Computed values

Q: What does DFT (r2SCAN) give for As2 In3 Na1 S2 (P-4m2)?
A: The energy of formation is -0.70 eV/atom.

Task: estimate the MACE-MPA-0 (machine-learned potential) result for Si2 Ta2 V1 (P4/mbm).
Answer: energy of formation -0.55 eV/atom

Task: estimate the DFT (r2SCAN) result for Ag1 Al2 Cu2 Rh3 (Pmmm).
Answer: energy of formation -0.46 eV/atom

Task: estimate the SCAN result for Au1 O2 Sb1 (R-3m).
Answer: energy of formation -0.62 eV/atom

Q: What does rVV10 give for In4 S2 Se1 (R-3m)?
A: The energy of formation is -0.47 eV/atom.

Q: What does DFT (r2SCAN) give for Mn4 Ta5 W1 (P4/mmm)?
A: The energy of formation is -0.09 eV/atom.

Task: estimate the hybrid DFT (HSE06) result for Ca4 Cl1 P1 S2 (I4/mmm).
Answer: energy of formation -2.04 eV/atom

Q: What does DFT (r2SCAN) give for Cu1 Pd1 Sr4 Zn2 (P-62m)?
A: The energy of formation is -0.31 eV/atom.

Task: estimate the DFT (r2SCAN) result for Ag8 Ti1 (I4/mmm).
Answer: energy of formation 0.08 eV/atom

Task: estimate the DFT (r2SCAN) result for Ru7Ga3 (C2/m).
Answer: energy of formation -0.02 eV/atom

Q: What does MACE-MPA-0 (machine-learned potential) give for MoW3 (Cmcm)?
A: The energy of formation is 0.00 eV/atom.

Task: estimate the DFT (r2SCAN) result for As1 Co2 Pd1 Te1 (P21/m).
Answer: energy of formation -0.19 eV/atom